According to DFT-PBEsol, Al2 F10 Ge1 Pb1 in C2, No. 5 has an average of the 6 shortest interatomic distances from the Al site of 1.837 Å. At the DFT-r2SCAN level, Al5 Hf1 N6 in C2/m, No. 12 shows an average of the 6 shortest interatomic distances from the Al site of 2.056 Å.